Computed values

With RPA@r2SCAN, we obtain for SbGaO3 in P4mm a formation energy per atom of -1.63 eV atom⁻¹.
Calculations on tetragonal Ni4BPb in P4/mmm, #123 with optB88-vdW yield a formation energy per atom of 0.07 eV atom⁻¹.
With r2SCAN+rVV10, we obtain for rhombohedral Sc4PtCu2Ga in R-3m, #166 a formation energy per atom of -0.69 eV atom⁻¹.
With DFT (r2SCAN), we obtain for Co4Ta2Si3Ge in Amm2 a formation energy per atom of -0.32 eV atom⁻¹.
With DFT-PBEsol, we obtain for monoclinic Pd3In4 in C2/m, #12 a formation energy per atom of -0.42 eV atom⁻¹.
Calculations on tetragonal ordered NaZnAs0.5P0.5 in P-4m2, #115 with DFT-PBEsol yield a formation energy per atom of -0.23 eV atom⁻¹.
Calculations on cubic CSe2 in Pa-3, #205 with rVV10 yield a formation energy per atom of 0.68 eV atom⁻¹.
Calculations on tetragonal LaAgIn2Al in I-4m2, #119 with BEEF-vdW yield a formation energy per atom of -0.27 eV atom⁻¹.
With hybrid DFT (HSE06), we obtain for tetragonal MgMnSe2 in P-4m2, #115 (remark: doubtful: it includes the strain energy of another functional's geometry) a formation energy per atom of -1.22 eV atom⁻¹.
With MACE-MPA-0 (machine-learned potential), we obtain for cubic Ti6CoPd in Pm-3, #200 a formation energy per atom of -0.25 eV atom⁻¹.
Calculations on monoclinic Ca2FeN2 in C2/m, #12 with DFT (r2SCAN) (remark: not the ground state) yield a formation energy per atom of -0.82 eV atom⁻¹.
With MACE-MPA-0 (machine-learned potential), we obtain for orthorhombic InNi4 in Immm, #71 (remark: doubtful: it relaxed to a cell whose proportions differ from the given one's by over 8%) a formation energy per atom of 0.03 eV atom⁻¹.
Calculations on hexagonal Pd2Ge in P6_3/mmc, #194 with DFT-PBEsol yield a formation energy per atom of -0.44 eV atom⁻¹.
With vdW-DF3-opt2, we obtain for tetragonal HfTaZr in P4/nmm, #129 (remark: doubtful: it includes the strain energy of another functional's geometry) a formation energy per atom of 0.14 eV atom⁻¹.
With r2SCAN-L, we obtain for trigonal CaScCu2Ge2 in P-3m1, #164 (remark: doubtful: it includes the strain energy of another functional's geometry) a formation energy per atom of -0.58 eV atom⁻¹.
With DFT-PBEsol, we obtain for tetragonal Tl4O5Te in I4/m, #87 a formation energy per atom of -0.89 eV atom⁻¹.
Calculations on tetragonal BaSr2Lu2O6 in I4/mmm, #139 with r2SCAN+D3(BJ)-ATM yield a formation energy per atom of -3.29 eV atom⁻¹.
Calculations on orthorhombic Mg4La2PtCd in Amm2, #38 with hybrid DFT (HSE06) yield a formation energy per atom of -0.49 eV atom⁻¹.
Calculations on tetragonal BaNiSn3 in I4mm, #107 with TM (remark: doubtful: it includes the strain energy of another functional's geometry) yield a formation energy per atom of -0.59 eV atom⁻¹.
With hybrid DFT (HSE06), we obtain for cubic Sc4TiTe3 in Pm-3m, #221 (remark: doubtful: it includes the strain energy of another functional's geometry) a formation energy per atom of -0.58 eV atom⁻¹.
Calculations on orthorhombic Pd2CuGe in Pmmn, #59 with DFT-PBEsol yield a formation energy per atom of -0.35 eV atom⁻¹.
With MS0, we obtain for trigonal ordered Hf1.5Zr0.5BiAs in P3m1, #156 a formation energy per atom of -0.73 eV atom⁻¹.
Calculations on rhombohedral Mg3V2O8 in R-3m, #166 with LAK (remark: doubtful: it includes the strain energy of another functional's geometry) yield a formation energy per atom of -2.75 eV atom⁻¹.
With DFT-PBEsol, we obtain for Y3TaO7 in Cmcm a formation energy per atom of -3.53 eV atom⁻¹.